polar orthorhombic (Pca21) Hf0.5Zr0.5O2 with N on 1.56% of the anion sites and F on 1.56% of the anion sites, stress-free, one quasi-random Hf16Zr16O62NF cell, single domain, axis 1 the long one and 3 along the polarization as counted from fluorite by GGA-PBEsol (remark: not checked against measurements) -> elastic tensor component C$_{11}$ 381 GPa, elastic tensor component C$_{22}$ 387 GPa, elastic tensor component C$_{33}$ 382 GPa, elastic tensor component C$_{23}$ 130 GPa, elastic tensor component C$_{13}$ 116 GPa, elastic tensor component C$_{12}$ 150 GPa
substrate-free film of 5 cation planes cut parallel to (110) from a halite-type MgO crystal (Fm-3m), without adsorbed species by r²SCAN+rVV10 (remark: not checked against measurements; the k-mesh can miss a band edge) -> electron affinity measured from the bulk E$_C$ to the mean of the two surface vacuum levels 0.40 eV
the reaction HI* → H* + I* on N-terminated ε-TaN(10-11) by rev-vdW-DF2 (remark: not checked against measurements) -> reaction energy relative to isolated adsorbed species, without coadsorbate interactions -2.51 eV
InP (F-43m) with S on 3.7% of the P sites (7.3×10²⁰ cm⁻³), periodic array of neutral dopants, at the undoped r2SCAN+rVV10 lattice, no spin-orbit coupling by LAK on r²SCAN geometries (remark: not checked against measurements) -> M$_{rms}$·V$_{cell}$ for dopant scattering of electrons (q = 0.62 Å⁻¹, states 0.83 eV from E$_c$) 140 eV Å³